When KGeO6I (P312) is calculated with HSE06 hybrid DFT, the calculated smallest direct gap is 4.905 eV.

When AlB4N5 (R3m) (pressurized to 10 GPa) is calculated with r2SCAN meta-GGA, the calculated smallest direct gap is 4.607 eV.

When VSnS2Se2 (P-3m1) is calculated with r²SCAN+rVV10 (remark: without LO-TO splitting), the top optical phonon is 373 cm-1.

We ran r2SCAN meta-GGA on Cd4Zn3S5Te2 (R3m) (+1% (0001) biaxial strain, out-of-plane dimension fixed) and found that its lowest optical phonon at the zone centre (negative if imaginary) is 18.96 cm⁻¹.

We ran GGA-PBEsol on ZrWSi (Fmmm) and found that its bulk modulus is 198 GPa.

When Ca2PtAu (Amm2) is calculated with BEEF-vdW, the density of states within about 0.2 eV of the Fermi level is 0.373 states/eV per atom and the mean Fermi velocity is 6.291 10⁵ m/s.

When CdSnSe2 (P4/mmm) is calculated with HSE06 hybrid DFT, the lowest optical phonon at the zone centre (negative if imaginary) is 24.15 cm⁻¹.

When LaOsSi3 (I4mm) is calculated with PET-OMat-S (machine-learned potential), the energy of formation is -0.6 eV/atom.